According to HSE06 hybrid DFT, the Mg–N complex (Mg_Al–N_O) in corundum (alumina) (charge +1, spin 1/2, about C1 symmetry, nucleus: O with 4 Al at 1.83 to 2.00 Å, 2.44 Å from the atom with the most spin) has a ¹⁷O isotropic hyperfine coupling constant of -6.79 MHz, a uniaxial hyperfine constant b of the oxygen-17 nucleus (A∥ = a + 2b) of -7.67 MHz, a ¹⁷O NQCC of 2.75 MHz, a η of 0.17, a Voronoi spin population of the atom of 0.041 electrons and an atomic s spin population ρs (PAW sphere) of 0.001 electrons.
According to HSE06 hybrid DFT, the W–H complex (W_Hf–Hᵢ) in ordered Hf₀.₅Zr₀.₅O₂ in Pc (polar orthorhombic phase, Hf and Zr in alternate (001) planes, charge -2, spin 1/2, about C1 symmetry, nucleus: O with 1 Hf at 2.04 Å, 1 W at 2.06 Å, 1 Zr at 2.06 Å and 1 H at 2.20 Å, 2.06 Å from the atom with the most spin) has a ¹⁷O isotropic hyperfine coupling constant of 1.76 MHz, a uniaxial hyperfine constant b of the oxygen-17 nucleus (A∥ = a + 2b) of -5.82 MHz, a ¹⁷O NQCC of -2.91 MHz, a η of 0.66, a Voronoi spin population of the atom of 0.042 electrons and a PAW-sphere p spin population of the atom of 0.014 electrons.
According to r²SCAN on HSE06 geometries, C on O's site next to Zr on Hf's site in monoclinic HfO2 in P21/c (charge +1, spin 1/2, on the O site with 3 Hf at a mean 2.08 Å, about C1 symmetry, nucleus: O with 2 Hf at 2.04 to 2.13 Å and 1 Zr at 2.10 Å, 2.74 Å from the atom with the most spin) (remark: in a test radical the isotropic part was over 25% off the all-electron value) has a ¹⁷O isotropic hyperfine coupling constant of -8.87 MHz and a uniaxial hyperfine constant b of the oxygen-17 nucleus (A∥ = a + 2b) of -4.32 MHz.
According to DD-PBE0 on HSE06 geometries, Os substituting for Zr (Os_Zr) in monoclinic zirconia in P2₁/c (charge +2, spin 1, about C1 symmetry, nucleus: O with 1 Os at 2.02 Å and 3 Zr at 2.24 to 2.39 Å, 2.02 Å from the atom with the most spin) has a ¹⁷O isotropic hyperfine coupling constant of -4.21 MHz, a uniaxial hyperfine constant b of the oxygen-17 nucleus (A∥ = a + 2b) of -4.84 MHz, a ¹⁷O NQCC of -5.56 MHz and a Voronoi spin population of the atom of 0.090 electrons.